First-principles data

* AgAu2Zn (#123): RPA@r²SCAN formation enthalpy -0.17 eV atom⁻¹